DFT (LDA) predicts that rhombohedral Al₂BiLuO₆ in R3 (remark: doubtful: it includes the strain energy of another functional's geometry) has a ΔH_mix relative to BiAlO₃ (R3c) and LuAlO₃ (R3c) of 19.92 meV per atom.